Formula & Space group & System & Theory & Remark & Result \\
\hline
ordered Hf0.25Zr0.75TaN & I4mm & - & OFR2 & - & DOS within ~0.4 eV of E_F 0.442 states/eV per atom \\
YZrZnCd & I4/mmm & - & PET-MAD-S 1.6 (machine-learned potential) & - & formation energy -0.23 eV atom⁻¹ \\
Sc5Al2N7 & R-3m & biaxial ε_∥ = +1%, (0001) plane & DFT-r2SCAN & - & V/N 10.7 Å^3/atom \\
Li2Cd2PBi & R3m & - & TPSS & - & DOS within ~0.2 eV of E_F 0.043 states/eV per atom \\
SrGeP2O8 & C2/m & - & B1WC & - & calculated E_g 6.22 eV \\
FeB-type titanium monosilicide & - & biaxial ε_∥ = +0.5%, (001) plane & DFT-r2SCAN & - & DOS within ~0.2 eV of E_F 0.275 states/eV per atom; elastic strain energy 0.734 meV per atom; average in-plane normal stress (+ tensile, − compressive) 1.637 GPa \\
ZrW2O8 (zirconium tungstate) & P-3m1 & - & HSE06+D3 & - & Γ-point frequency of the computational cell's topmost phonon branch 1072 cm-1 \\
MnRuNiAl & F-43m & +2.25% strain along the [001] axis, no transverse cell relaxation & DFT-r2SCAN & without LO-TO splitting & highest phonon wavenumber at q = 0 (without LO–TO splitting) 313 cm-1 \\